| crystal | case | method | remark | mean Tl-p state energy in the conduction band, E − E_VBM [eV] | bottom of the Tl p level in the conduction band (above the valence band edge) [eV] | top of the thallium p level in the conduction band, referenced to the valence band top [eV] | electron occupancy of the resonant Tl p level in the conduction band [%] | share on Tl of the Tl p level in the conduction band [%] |
|---|---|---|---|---|---|---|---|---|
| Tl-doped 4H-SiC (P6₃mc, 3.0×10²¹ cm⁻³, 6.25% of C sites substituted) | r2SCAN cell dimensions of the dopant-free crystal, periodic neutral dopants, h site 4-fold coordinated by Si, local point group 3m, spin-orbit effects excluded | TASK on r²SCAN geometries | not checked against measurements; the structure may be peculiar to so small a cell; another form is close in energy, and other methods may prefer it | 3.48 | 2.95 | 3.94 | 0.0 | 35 |